Simulation summary

[r2SCAN+rVV10//rev-vdW-DF2] ScSi (space group Cmcm), (010) surface, outer planes as cut: Si/Si/Sc/Sc at depths of 0.0/1.6/2.2/4.4 Å, axes: 4.0 × 9.9 × 3.7 Å (remark: not checked against measurements): surface energy γ (at mid-range chemical potentials) = 2.78 J/m²